First-principles data

When CaBi2 [Cmcm] is calculated with r²SCAN+rVV10, the free-carrier plasma energy without interband screening is 5.05 eV, the lowest unscreened intraband plasma energy over electric-field directions is 1.81 eV, the localised surface plasmon Q factor (−ε1/ε2) for 633 nm light is 0.29, the fraction of incident sunlight absorbed by an opaque specimen is 35 %, the daylight transmission at 10 nm thickness is 26 % and the average imaginary part of the interband relative permittivity (800–2500 nm) is 32.
When RbAs2Cl8 [#12] is calculated with r²SCAN+rVV10, the nearest-neighbour As–Cl distance is 2.18 angstrom and the nearest-neighbour Rb–Cl distance is 3.41 angstrom.
We ran r²SCAN+rVV10 on KSr2LaTe4 [#10] and found that its electric field gradient Vzz at K is -0.27 ×10²¹ V/m², its electric field gradient asymmetry η at the potassium nucleus is 0.87, its magnitude of the K quadrupole coupling constant is 0.393 MHz, its highest zero-field quadrupole resonance frequency of the K nuclei is 0.220 MHz, its electric field gradient Vzz at La is -5.47 ×10²¹ V/m² and its electric field gradient asymmetry η at the lanthanum nucleus is 0.16.
When the 151Eu Mössbauer effect in monazite europium phosphate is calculated with r2SCAN, the Eu Mössbauer isomer shift with respect to EuF3 is 0.4 mm/s.
We ran r²SCAN+U on Na2AgUCl8 [#10] and found that its hole effective mass along [101] is 1.2 m_0 and its b-axis hole mass mh,b is 3.5 m_0.
When Ba8ZnSn2 [#12] is calculated with r2SCAN, the number of 5p electrons per barium atom in filled states is 6.0, the occupied Ba 5p band center relative to the Fermi level is -14.61 eV, the number of 3d electrons per zinc atom in filled states is 10, the occupied Zn 3d band center relative to the Fermi level is -7.03 eV, the number of 5s electrons per tin atom in filled states is 1.8 and the occupied Sn 5s band center relative to the Fermi level is -6.75 eV.
We ran r2SCAN on MgPd4Zn [#12] and found that its average imaginary part of the interband relative permittivity (800–2500 nm) is 17.
When Cs2Hg2F7 [#2] is calculated with r2SCAN, the magnetic moment per atom is 0.09 μB per atom.
When MgTeO4 [P21/c] is calculated with r2SCAN, the pressure derivative of the band gap is 42.5 meV/GPa, the calculated derivative of the band gap with respect to ln V is -6.17 eV, the calculated V(∂Eg^dir/∂V) is -6.17 eV and the B is 145 GPa.
We ran r2SCAN on La2RuGa2 [#12] and found that its free-carrier plasma energy without interband screening is 2.00 eV, its lowest unscreened intraband plasma energy over electric-field directions is 1.84 eV, its first (lowest) plasmon energy is 12.83 eV, its fraction of incident sunlight absorbed by an opaque specimen is 43 %, its daylight transmission at 10 nm thickness is 21 % and its width of the hyperbolic region is 0.00 eV.
We ran r²SCAN+rVV10 on CdInSnCl5 [#15] and found that its ΔEf is -1.16 eV per atom.
When thallium tetrachloroaurate [#15] is calculated with r²SCAN+rVV10, the ⟨V_Bader⟩(Tl) is 30.2 Å^3, the ⟨V_Bader⟩(Au) is 21.0 Å^3 and the ⟨V_Bader⟩(Cl) is 27.8 Å^3.
When ZrMnFe [Pm] is calculated with r2SCAN, the ρλ along the worst axis is 34.3 ×10⁻¹⁶ Ω m² and the spin polarization of the current is 28 %.
We ran r²SCAN+rVV10 on Sr2ZnSbAs [#36] and found that its avg. Bader charge (Sr) is 1.40 e, its avg. Bader charge (Zn) is 0.27 e, its avg. Bader charge (Sb) is -1.51 e and its avg. Bader charge (As) is -1.56 e.
When CaSc4Al5 [#123] is calculated with r2SCAN, the nearest-neighbour Sc–Al distance is 2.91 angstrom and the nearest-neighbour Ca–Al distance is 3.19 angstrom.
We ran r2SCAN on VFeRuGe [F-43m] and found that its σ_abs/V for a small spherical nanoparticle in water at λ = 400–700 nm is 9.3 μm²/μm³ and its σ_abs/V for a small spherical nanoparticle in water at λ = 700–1350 nm is 3.5 μm²/μm³.